First-principles data

Q: What does DFT (r2SCAN) give for a (001)-oriented surface of Sc₂Nb₃Si₄ in Pnma (top layer half a layer of Nb, then 2 Si, Si, Si, Sc₂Nb₂, Sc₂Nb₂, Si, Si, 2 Si, 2 Nb and 2 Si)?
A: The surface formation energy is 2.29 J/m^2.

Q: What does r2SCAN with HSE06 band edges give for interstitial hydrogen (Hᵢ) in ZnWO₄ (zinc tungsten oxide) in P2/c (remark: further charges may be stable)?
A: The zero-phonon transition energy for hole capture by the q = 0 defect is 3.92 eV, the reorganisation energy λ for hole capture by a centre of charge 0 is 0.82 eV, the ⟨ħω⟩ (h⁺ capture, initial q = 0) is 81 meV, the lower limit of the Huang-Rhys parameter for hole capture at q = 0 is 10.1, the classical activation energy for non-radiative capture of a hole by the defect with charge 0 is 2.92 eV and the Eem (radiative h⁺ capture, initial charge 0) is 3.10 eV.

Task: estimate the DFT (r2SCAN) result for the (100) surface of Ti5Se4 in I4/m (ending in Se over Ti).
Answer: outward displacement of the outermost Se atoms relative to the slab centre 0.09 Å

Q: What does RPA+ on HSE06's orbitals give for Mgᵢ migration in θ-aluminium oxide (q=+2) (remark: this method missed its lab check)?
A: The diffusion barrier along [0 1 0] is 0.54 eV.

Task: estimate the r2SCAN with HSE06 band edges result for potassium on the barium site (KBa) in Ba₂LaTaO₆ in P2₁/c.
Answer: emission FWHM at 300 K for electron capture in charge state 0 0.73 eV

Q: What does hybrid DFT (HSE06) give for a (001)-oriented surface of Na₃AlS₃ in P2₁/c (top layer S, then Na, from the bulk band edges)?
A: The ionization energy is 5.74 eV.

Q: What does hybrid DFT (HSE06) give for the chlorine–chlorine complex (ClSe–ClSe) in zinc-blende ZnSe in F4̄3m?
A: The magnetic moment (q = +2) is 0 Bohr magnetons.

Task: estimate the DFT (r2SCAN) result for a dilute Ge dopant in epsilon-Cu₃Sn in Pmmn (remark: it replaces Sn).
Answer: heat of solution ΔH_sol at the solubility limit 0.11 eV and misfit volume ΔV -6.1 Å³ per solute atom